Computed values

Within DFT (PBEsol), PbCd2Se3 (space group C2/c) is found to have a Voigt–Reuss–Hill shear modulus of 27.77 GPa, a polycrystalline Young's modulus (Hill) of 72.64 GPa, a Poisson's ratio (Hill) of 0.308, an aggregate compressional wave velocity VP of 3.618 km/s, a polycrystalline shear wave velocity of 1.905 km/s and an elastic Debye temperature θD of 219.3 K.

Within EAM (force field), Co2Ni7 (space group P-31m) is found to have a Voigt–Reuss–Hill shear modulus of 80.12 GPa, a polycrystalline Young's modulus (Hill) of 209.2 GPa, an elastic stiffness constant C11 of 312.7 GPa, an elastic stiffness constant C12 of 125.2 GPa, an elastic stiffness constant C13 of 100.1 GPa and an elastic stiffness constant C33 of 336.2 GPa.

Within PET-OMat-S (machine-learned potential), CsK2Br3 (space group I4/mmm) is found to have a Voigt–Reuss–Hill shear modulus of 6.09 GPa, a polycrystalline Young's modulus (Hill) of 15.58 GPa, an elastic stiffness constant C11 of 19.52 GPa, an elastic stiffness constant C12 of 11.36 GPa, an elastic stiffness constant C13 of 4.54 GPa and an elastic stiffness constant C33 of 26.22 GPa.

RhAuCu2 (space group P4/mmm) was studied in PET-OMAD-S (machine-learned potential), where its Voigt–Reuss–Hill shear modulus equals 60.93 GPa, its polycrystalline Young's modulus (Hill) equals 163.9 GPa, its elastic stiffness constant C11 equals 277.6 GPa, its elastic stiffness constant C12 equals 125.2 GPa, its elastic stiffness constant C13 equals 150.6 GPa and its elastic stiffness constant C33 equals 195.5 GPa.